Q: What does DFT (r2SCAN) give for InGaF6 (space group Pn-3)?
A: The total magnetic moment per atom is 0.00 Bohr magnetons per atom.

Task: estimate the DFT (r2SCAN) result for Nb2MgTl4O8 (space group P-31m).
Answer: calculated Kane parameter Ep for the transition across the lowest direct bandgap 0.54 eV

Q: What does G0W0@r²SCAN give for HfO2 (space group Pmn21)?
A: The G0W0 Fermi surface complexity factor for holes is 1.9, the G0W0 hole effective mass along the lightest direction is 1.74 m₀, the G0W0 hole effective mass along the heaviest direction is 12.31 m₀, the assured hole complexity factor (G0W0) is 1.7 and the assured m*_DOS,h (G₀W₀) is 3.34 m₀.

Q: What does r²SCAN+D4 give for Pt3As2Se9 (space group P31m)?
A: The E_form is -0.32 eV/atom.

Task: estimate the r²SCAN+rVV10 result for LiMgP7 (space group P213).
Answer: mass density 2.35 g/cm^3, energy above the lowest-energy combination of other phases 45 meV atom⁻¹ and cohesive energy (E_coh) 3.49 eV/atom

Q: What does r²SCAN+U, with HSE06's ε∞ give for monoclinic FeNbO4 (space group P2/c)?
A: The ε(0) is 29.5.

Task: estimate the DFT (r2SCAN) result for the (010) surface of CaDy2Ta2WN6 (space group C2221).
Answer: work function Φ 3.03 eV

Q: What does RPBE give for InWO4 (space group Pnma) (compare: mixture)?
A: The volume calculated with the RPBE functional is 20.72 Å3/atom and the E_form (GGA-RPBE) is -1.822 eV/atom.